Computed values

Calculations on an O atom (neighbours Zn at 1.87 Å (which has 3 O), Zn at 2.01 Å (4 O), In at 2.16 Å (5 O), In at 2.34 Å (6 O); 3.56 Å from the defect) at an O vacancy (charge +1; the missing O was bonded to 2 In, 1 Ga and 1 Zn; nearest metals Ga at 1.8 Å, Zn at 2.0 Å, In at 2.5 Å, In at 3.0 Å and Ga at 3.5 Å) in a-InGaZnO (In:Ga:Zn = 5:1:3) with LAK on r²SCAN geometries (remark: a learned potential made the glass; this form is never the stable one in HSE06) yield a s-orbital spin population in the atom's PAW sphere of 0.003 electrons and a p-projected spin density integrated over the atomic PAW sphere of 0.061 electrons.
Calculations on rutile TiO2 ((110) film strained 50% of the way to the lattice of RuO2, space group Cmm2, the ideal rutile cell's axes a ≤ b, single domain at 0 K and fixed strain) with GGA-PBEsol (remark: the same calculation in r2SCAN+rVV10 missed its lab check; functionals disagree on how polar it is; the cell is polar, so this may be a frozen ferroelectric's response; undoped rutile TiO2 comes out much too soft) yield a ΔD/(ε0 ΔE) normal to the film between E = ±1 MV/cm of 338, a P(1 MV/cm) − P(0) along the film normal of 29.85 μC/cm2 and a stored energy density U (E = 1 MV/cm, out of plane) of 16.66 J/cm³.
With transition-state theory on r²SCAN+rVV10, we obtain for the reaction [S]* + Ru(tmm)(CO)3 → [S]Ru(tmm)(CO)2* + CO (Ru(tmm)(CO)3 = tricarbonyl(trimethylenemethane)ruthenium) at a full inhibitor layer of butanethiol (bound by BuSH → C4H9* + S* + ½ H2; 2.7 per nm²), less one molecule per cell, on W (110), bare (1.48 nm² cell, gas at 10 Pa) (remark: not checked against measurements; a lower path may exist; an upper limit; assumes that the by-product leaves freely; from a constrained structure, not a true saddle; other bonds change too; the final products' energy is unknown; the top may be a constrained point on the way into the layer; with estimated vibrations) a log10(net TOF / s⁻¹) at 150 °C, without competing reactions of -28.1, a log10(net TOF / s⁻¹) at 250 °C, without competing reactions of -20.1 and a log10(net TOF / s⁻¹) at 350 °C, without competing reactions of -14.7.
Calculations on the reaction P=O + HF → P(F)-OH of one molecule with one P=O bond in P-doped amorphous SiO2 (PSG) with eight Si atoms for every P atom (simulation cell Si32P4O74) (at one 1.45 Å bond picked for a low transition state, with the attacked P bonded to 4 O, and the double bond's O to 1 P) with rev-vdW-DF2 on r²SCAN+rVV10 geometries (remark: barely checked against measurements; the glass is a bond-switching model; other bonds change too; probably about 0.2 eV too low, to judge by coupled cluster on molecules; the highest of 2 saddles) yield a transition-state energy relative to the gas-phase molecule and pristine glass of 0.01 eV and an activation barrier ΔE‡ referenced to the molecule's most stable precursor state at the bond of 0.50 eV.
With LAK, we obtain for Nb3Au2 (I4/mmm) (r2SCAN structure) a mean Fermi velocity vF of 4.40 ×10⁵ m/s.
Calculations on carbon at the coincidence-lattice interface of iridium (111) with the tantalum-terminated (0001) face of WC-type TaN (most stable interstitial site, one solute atom per 1.02 nm², matched at 16:13 surface cells, rotated by 13.9°, TaN strained by 2.7% and 2.7%) with r²SCAN (remark: not checked against measurements; an idealized interface, with no sites tried inside the TaN) yield an E_seg vs. interstitial solute in bulk Ir (E_seg < 0: segregation favored) of -2.22 eV.
With r²SCAN on r²SCAN+rVV10 geometries, we obtain for reacted Br2 (split into 2 × Br (on Al and Ni)) on bare NiAl (110) substrate (coverage 1.08 per nm²) (remark: other products may be lower) a post-adsorption work function φ of 4.61 eV.
With HSE06 on r²SCAN geometries, we obtain for a Ga atom (bonded to 4 O; 3.80 Å from the defect) at an O vacancy holding two H (charge +2; as one H on metal and a hydroxyl; the missing O was bonded to 2 In, 1 Ga and 1 Zn; nearest metals Ga at 1.7 Å, Zn at 2.2 Å, In at 2.3 Å, In at 2.3 Å and In at 3.7 Å) in amorphous InGaZnO4 generated with a cooling rate of 270 K/ps (remark: such values missed their lab check; a learned potential made the glass) a C_Q(⁷¹Ga) of -13.3 MHz.